{"formula": "the reaction Al(CH3)2Cl* → Al(CH3)Cl* + CH3* on Al-terminated Al3Ti(110) precovered with 15.0 F per nm²", "case": "1.4 nm² cell", "xc": "harmonic transition-state theory on optB88-vdW//rev-vdW-DF2", "remark": "the same calculation in rev-vdW-DF2 missed its lab check on clean surfaces' barriers; the layer has a lower arrangement that the search missed; the barrier may be too high, as the path starts above the reactants' lowest state; the surface itself rearranges; the layer rearranges into a higher form than its reference, and a lower one may exist; may include a further rebuilding of the surface; may be too fast, as any rise to the separated fragments isn't counted", "log10 of the reaction probability per collision from the gas (300 °C, if the layer doesn't block it)": -7.6}
{"formula": "gaseous Ti(OMe)4(SMe2)", "case": "name: (dimethyl sulfide)tetramethoxotitanium", "xc": "B2GP-PLYP-D3(BJ)//ωB97X-D3(BJ)", "remark": "not checked against measurements", "vertical ionization energy [eV]": 8.60, "adiabatic ionization energy [eV]": 7.58, "adiabatic electron affinity [eV]": 0.25, "anion vertical detachment energy [eV]": 0.93}
{"formula": "clean Al(111) surface", "case": "Si atom (bonded to H and 3 Cl, and to Al of the surface) of intact adsorbed SiHCl3, 0.91 nm⁻² coverage", "xc": "RPBE ΔSCF on r²SCAN+rVV10 geometries", "remark": "not checked against measurements; partly dissociated, with a bond stretched by over 18%; at best metastable, as a reacted form is lower", "core-level Si 2p3/2 binding-energy shift (relative to Si bonded to H and 3 Cl in gaseous SiHCl3, after adding the adsorbate-free surface's work function) [eV]": -4.46}
{"formula": "migration of H atoms along the symmetric Σ7 [-111] tilt grain boundary on the (321) plane in fcc Ir", "xc": "DFT (r2SCAN)", "remark": "this method missed its lab check", "activation energy including any defect formation (along [-111]) [eV]": 0.21, "activation energy including any defect formation (along [1-45]) [eV]": 0.40, "activation energy in the easiest direction minus the bulk's [eV]": -0.09, "activation energy in the easiest direction minus the bulk's, plus the segregation energy [eV]": -0.84}
{"formula": "amorphous InGaZnO4 with 6.9 OH per nm²", "case": "those unreacted O-H bonds that were held in place (7 per cell) around the step O-AlMe(OiPr)* + H2O → O-Al(OH)(OiPr)* + CH4 (earlier: AlMe2(OiPr) monomer binds at O-H and loses Me as CH4), 1.2 nm² cell", "xc": "finite-field PBEsol", "remark": "not checked against measurements; one small patch, and a learned potential made the glass; each bond is taken as a local mode", "summed infrared intensity of their stretches (before the step, field normal to the surface) [km/mol]": 52}
{"formula": "out-of-plane pair of neighboring Cl_Se substitutions in unsupported monolayer 2H-WSe2", "xc": "rev-vdW-DF2", "most stable charge with Fermi level in mid gap [e]": 0.00}
{"formula": "hydroxylated wurtzite ZnO(0001), with 5.6 bridging OH per nm²", "case": "surface Zn atom (bonded to 3 O, and to N of the adsorbate; 1.1 Å below the adsorbate-free surface's top heavy atom) beside the adsorbed product of the step O-Sn(NMe2)3* + H2O → O-Sn(NMe2)2(OH)* + HNMe2 (earlier: Sn(NMe2)4 binds at O-H and loses NMe2 as HNMe2), coverage 0.92 per nm²", "xc": "r²SCAN ΔSCF on r²SCAN+rVV10 geometries", "remark": "its lab check passed, but had no case like this; the slab has an unscreened polarization field; the slab's own field lowers the top's lines by roughly 0.2 eV against the substrate's; its calibration, in a metal, may not carry over; the product may have lower forms", "core-level Zn 2p3/2 binding energy (from the vacuum level of the adsorbate-free surface, calibrated to one measured line) [eV]": 1024.34}
{"formula": "N on O's site near the interface of amorphous HfO2 on amorphous InGaZn4O7", "case": "1.9 Å into the amorphous InGaZn4O7 from interface 2, at a site bonded to 1 Ga + 1 In + 2 Zn", "xc": "DFT (r2SCAN)", "remark": "one site in one model; includes a wider rearrangement of the stack; not converged with the cell's size; the same calculation in HSE06 missed its lab check", "effective correlation energy U (charge +2) [eV]": -1.64, "effective correlation energy U (charge +1) [eV]": -0.63, "effective correlation energy U (charge 0) [eV]": 0.75}
{"formula": "the reaction Ru(PhEt)(chd)* → Ru(cyclo[CH2CHCHCHCHCH])(PhEt)* + H* on Ru(0001) precovered with 7.5 CO per nm²", "case": "1.59 nm² cell, PhEt: ethylbenzene, chd: 1,3-cyclohexadiene", "xc": "rev-vdW-DF2", "C-H distance in the transition state (breaking bond) [Å]": 1.54, "magnitude of the transition state's imaginary frequency (rigid slab) [cm-1]": 555, "net Bader charge on the adsorbate in the transition state [e]": 0.74, "zero-point correction to the forward barrier [eV]": -0.10}
{"formula": "reaction SiH2I2* → SiH2I* + I* on Si-terminated TaSi2(10-12) precovered with 7.9 CH3O per nm²", "case": "simulation cell of 1.53 nm² in the surface plane", "xc": "optB88-vdW//rev-vdW-DF2", "remark": "the same calculation in rev-vdW-DF2 missed its lab check on clean surfaces' barriers; the layer has a lower arrangement that the search missed; the surface itself rearranges; counts from the reactant's rearranged layer; the top may be too high, as its layer is in a higher form than the reactant's; the search may have missed a lower arrangement of the layer; may include a further rebuilding of the surface; the barrier may be far too high, as the top wasn't joined to the reactant; no saddle, as the path falls straight to the products; further bonds break past the saddle", "energy of the proposed path's top relative to the gas-phase reactant [eV]": 0.85}
{"formula": "C", "sg": "Fd-3m", "case": "Mg on C's site next to interstitial C, charge -1, spin 1/2, about Cs symmetry, nucleus: C with 4 C at 1.50 to 1.56 Å, 2.17 Å from the atom with the most spin, mean of 2 alike", "xc": "r²SCAN on HSE06 geometries", "remark": "in a test radical the isotropic part was over 25% off the all-electron value", "isotropic ¹³C hyperfine coupling a [MHz]": 46.8, "axial ¹³C hyperfine coupling b (A∥ = a + 2b) [MHz]": 4.15}
{"formula": "hexagonal lanthanum oxide", "sg": "#164", "case": "pair made of substitutional Y on the La site and H at an interstitial site, charge 0, spin 1/2, about Cs symmetry, nucleus: O with 4 La at 2.35 to 2.43 Å and 1 H at 2.48 Å, 2.48 Å from the atom with the most spin", "xc": "hybrid DFT (HSE06)", "remark": "this charge is never the stable one", "net p spin on the atom (in its PAW sphere) [electrons]": 0.047}
{"formula": "Te-doped AlP (F-43m, 7.6×10²⁰ cm⁻³, 3.12% of P sites substituted)", "case": "neutral dopants in a periodic supercell, undoped r2SCAN lattice parameters, without SOC", "xc": "TASK on r²SCAN geometries", "remark": "not checked against measurements", "Fermi level above the conduction band edge (undoped host with as many electrons in jellium) [eV]": 0.376}
{"formula": "zinc-blende ZnS", "sg": "#216", "case": "pair made of substitutional Al on the Zn site and H at an interstitial site, charge 0, atom: Al with 1 H at 1.64 Å and 4 S at 2.32 to 2.56 Å, part of the defect", "xc": "PBEsol ΔSCF on r²SCAN geometries", "remark": "such values missed their lab check, which had only other elements", "core-level Al 2p binding-energy shift (relative to Al on Zn's site at charge +1) [eV]": -1.04}
{"formula": "amorphous mixed oxide of indium, gallium and zinc in the atomic proportions 1:3:2", "case": "Ga atom (bonded to 4 O; 2.87 Å from the defect) at an O vacancy holding one H (charge -1; as H on metal; the missing O was bonded to 2 Ga and 1 Zn; nearest metals Ga at 1.6 Å, Zn at 1.7 Å, Ga at 1.9 Å, Ga at 2.9 Å and Zn at 3.4 Å)", "xc": "LAK on r²SCAN geometries", "remark": "such values missed their lab check; a learned potential made the glass; it may ionize in a larger cell; metals trap two of the electrons, and in HSE06 such forms are almost never as stable as charge +1", "quadrupole coupling C_Q of ⁷¹Ga [MHz]": 22.3}
{"formula": "tetragonal (P42/nmc) HfO2 with Al on 6.25% of the cation sites and Mo on 3.12% of the cation sites", "case": "stress-free, one quasi-random Hf29Al2MoO64 cell", "xc": "hybrid DFT (HSE06)", "remark": "not checked against measurements; the tetragonal cell is distorted, and is tetragonal only on average", "mean optical permittivity": 4.34}